Calculated properties

At the rev-vdW-DF2 level, the band of the antisymmetric B-H stretch of BH2 bonded to Si and Sn (one mode per cell) at the reacting site after the step BH3(g) → BH2* + H* (at the two atoms of one dimer (bare Si and bare Sn)) on clean Si(001)-2×1 (2.4 nm² cell) (remark: not checked against measurements; the product may have lower forms) shows an infrared band strength per cell for out-of-plane polarisation of 0.0 km/mol.